First-principles data

With r2SCAN, we obtain for Mn4Co4BeAl5 [Cmmm] an enthalpy of formation of -0.30 eV atom⁻¹.